{"formula": "C9H8O4S", "sg": "P-1", "case": "O vacancy, site 2i at 0.24 0.61 0.89, in equilibrium with the phases into which the crystal would decompose", "xc": "r²SCAN+rVV10 with HSE06 band edges", "formation energy with Fermi level at valence band top (charge 0) [eV]": 0.91, "formation energy with Fermi level at valence band top (charge -1) [eV]": 3.94}